According to MACE-MPA-0+D3(BJ) (machine-learned potential), CaMgMo2O8 (calcium magnesium molybdenum oxide) (P422) (remark: doubtful: the cell and its end members may not have kept one structure) has an E_mix (ref. CaMoO4 and MgMoO4, both P4/nbm) of 19.05 meV per atom.